Calculated properties

According to DFT (PBEsol), MgLa3Al2 (P4/mmm) has a second-order elastic constant C33 of 53.67 GPa, a second-order elastic constant C44 of 40.39 GPa, an isotropic Poisson ratio (VRH) of 0.283, a v_L (polycrystal) of 3.898 km/s, a polycrystalline transverse sound velocity of 2.146 km/s and a Debye temperature Θ_D from the average sound velocity of 235.9 K.